Computed values

At the r²SCAN+rVV10 level, C20H14CuN10O14S4 (space group No. 2) shows a closest Cu–O contact distance of 1.94 Å.
According to r²SCAN+rVV10, VTi3Te8 (space group No. 166) has a closest V–Te contact distance of 2.75 Å and a closest Ti–Te contact distance of 2.76 Å.
At the r²SCAN+rVV10 level, In4As3Te (space group No. 121) shows a closest In–As contact distance of 2.66 Å and a closest In–Te contact distance of 2.92 Å.
According to r²SCAN+rVV10, SrAs2 (space group No. 14) has a nearest-neighbour spacing d(As–As) of 2.41 Å and a closest Sr–As contact distance of 3.08 Å.
At the r²SCAN level, TiMg15 (space group No. 187) shows a closest Mg–Ti contact distance of 3.08 Å and a nearest-neighbour spacing d(Mg–Mg) of 3.10 Å.
At the r²SCAN+rVV10 level, Ag2PbRuBr8 (space group P2/m) shows a closest Ru–Br contact distance of 2.47 Å, a closest Ag–Br contact distance of 2.74 Å and a closest Pb–Br contact distance of 3.00 Å.
At the r²SCAN+rVV10 level, PdNa2Te2 (space group No. 36) shows a closest Pd–Te contact distance of 2.65 Å and a closest Na–Te contact distance of 3.11 Å.
According to r²SCAN+rVV10, Cu2Tl3Br4Cl2 (space group No. 139) has a closest Cu–Cl contact distance of 2.36 Å, a closest Cu–Br contact distance of 2.51 Å, a closest Tl–Cl contact distance of 3.06 Å and a closest Tl–Br contact distance of 3.34 Å.
At the r²SCAN+rVV10 level, Ba3Cu2Zn2Sb4 (space group P-3m1) shows a closest Cu–Sb contact distance of 2.64 Å, a closest Zn–Sb contact distance of 2.72 Å and a closest Ba–Sb contact distance of 3.46 Å.
According to r²SCAN+U+rVV10, MnCs4Sb2Br12 (space group No. 166) has a closest Sb–Br contact distance of 2.65 Å, a closest Mn–Br contact distance of 2.66 Å and a closest Cs–Br contact distance of 3.84 Å.
According to r²SCAN+rVV10, Cs2CeAc2S6 (space group C2/m) has a closest Ce–S contact distance of 2.74 Å, a closest Ac–S contact distance of 2.97 Å and a closest Cs–S contact distance of 3.53 Å.
According to r²SCAN, Fe2PuSi2 (space group No. 12) has a closest Fe–Si contact distance of 2.36 Å and a closest Pu–Si contact distance of 3.05 Å.
According to r²SCAN, Bi2Zr6Hf (space group No. 189) has a closest Hf–Zr contact distance of 2.78 Å and a closest Zr–Bi contact distance of 3.02 Å.
At the r²SCAN+rVV10 level, CeTe2Br2 (space group No. 12) shows a nearest-neighbour spacing d(Te–Te) of 2.68 Å and a closest Ce–Br contact distance of 2.86 Å.
According to r²SCAN, In2Ti6Si2O49P12 (space group No. 148) has a closest P–O contact distance of 1.50 Å, a closest Si–O contact distance of 1.60 Å, a closest Ti–O contact distance of 1.83 Å and a closest In–O contact distance of 2.08 Å.
At the r²SCAN level, Al2ZnAg9 (space group No. 123) shows a nearest-neighbour spacing d(Ag–Ag) of 2.86 Å, a closest Ag–Al contact distance of 2.86 Å and a closest Ag–Zn contact distance of 2.86 Å.
According to r²SCAN+rVV10, C10H24Br2GeP2 (space group No. 15) has a closest C–H contact distance of 1.09 Å, a closest C–P contact distance of 1.82 Å, a closest Ge–P contact distance of 2.46 Å and a closest H–Br contact distance of 2.70 Å.
According to r²SCAN, NiAgSe2 (space group No. 166) has a closest Ni–Se contact distance of 2.43 Å and a closest Ag–Se contact distance of 2.49 Å.
At the r²SCAN level, Au5Pd6La (space group No. 71) shows a closest Pd–Au contact distance of 2.77 Å and a closest La–Pd contact distance of 2.90 Å.
At the r²SCAN+rVV10 level, Hg4CdAs2I4 (space group P21) shows a closest Hg–As contact distance of 2.51 Å and a closest Cd–I contact distance of 2.78 Å.
At the r²SCAN level, FeZr3Hf3Te2 (space group No. 189) shows a closest Hf–Fe contact distance of 2.58 Å and a closest Zr–Te contact distance of 2.97 Å.
At the r²SCAN level, Ni7MnAs2Te2 (space group No. 139) shows a closest Ni–As contact distance of 2.30 Å, a closest Mn–Ni contact distance of 2.53 Å, a nearest-neighbour spacing d(Ni–Ni) of 2.53 Å and a closest Ni–Te contact distance of 2.58 Å.
According to r²SCAN, Hf2IrPd (space group Fm-3m) has a closest Hf–Ir contact distance of 2.84 Å and a closest Hf–Pd contact distance of 2.84 Å.
According to r²SCAN+rVV10, PaRb2S3 (space group No. 12) has a closest Pa–S contact distance of 2.78 Å and a closest Rb–S contact distance of 3.15 Å.